| Crystal | System | Method | Remark | Infrared intensity (per cell, field normal to the surface) [km/mol] |
|---|---|---|---|---|
| amorphous InGaZnO₄ with a surface OH density of 6.9 nm⁻² | band of the bend of OH bonded to two Zn (mixed with the twist of SiH2 bonded to two O; one mode per cell) at the reacting site after the step O-H* + O-SiH2(NHtBu)* → (O)2SiH2* + tBuNH2 (earlier: SiH2(NHtBu)2 binds at O-H and loses NHtBu as tBuNH2), 1.2 nm² surface cell | rev-vdW-DF2 | not checked against measurements; one small patch, and a learned potential made the glass; the product may have lower forms | 4.2 |